We ran PET-MAD-S 1.6 (machine-learned potential) on Mg₄O₉Sb₂ (P-3c1, No. 165) and found that its Hill shear modulus is 92.78 GPa, its VRH-averaged elastic modulus E is 231.6 GPa, its elastic stiffness c11 is 287.9 GPa, its elastic stiffness c12 is 105.2 GPa, its elastic stiffness c13 is 78.69 GPa and its elastic stiffness c33 is 279.3 GPa.